Simulation summary

Within PBEsol, the Mn-Fe-Ni compound MnFe2Ni3 (C2/m) (biaxially strained by -1.5% in the (100) plane) is found to have a lattice constant a of 10.63 Å, a lattice constant b of 3.445 Å, a lattice constant c of 7.764 Å, a density of 8.915 g/cm³, a mean distance to the nearest neighbour of 2.438 Å and a shortest distance from Fe to its first shell of neighbours of 2.422 Å.